Task: estimate the PET-OMAD-S (machine-learned potential) result for MgH2 (magnesium hydride) [Pa-3].
Answer: formation energy -0.18 eV/atom
When MgH2 (P42/mnm) is measured, the formation enthalpy is -75.3 kJ/mol (298.15 K).

Q: What does r2SCAN+D3(BJ) give for ordered In0.875Al0.125P0.75Sb0.25 [Pm] (remark: doubtful: it includes the strain energy of another functional's geometry)?
A: The formation energy is -0.31 eV/atom.

Task: estimate the r2SCAN+D3(BJ)-ATM result for Ti3Mo3C2N4 [P-3m1].
Answer: formation energy -0.73 eV/atom

Task: estimate the PBE+D3(BJ) result for ZrMoPCl [Pmm2].
Answer: formation energy -0.76 eV/atom